Simulation summary

Compound, Space group, Case, Theory, Result
ZrRuGe2Si2, C2, "-3% strain along [010], no Poisson relaxation", PBEsol, E_strained − E_unstrained 9.239 meV atom⁻¹; applied uniaxial stress (σ > 0 for tension) -7.073 GPa
Co3Pt2Cu3, P4mm, -2% equibiaxial strain in (001), EAM (force field), E_strained − E_unstrained 4.355 meV atom⁻¹; mean in-plane stress (negative in compression) -3.169 GPa
wurtzite MgTe, P6_3mc, +1% equibiaxial strain in (0001), PET-OMat-S (machine-learned potential), E_strained − E_unstrained 1.310 meV atom⁻¹; mean in-plane stress (negative in compression) 0.605 GPa
MgZnSiO4, Imma, +0.8% biaxial strain in the (001) plane, MACE-MPA-0 (machine-learned potential), E_strained − E_unstrained 0.760 meV atom⁻¹; mean in-plane stress (negative in compression) 1.475 GPa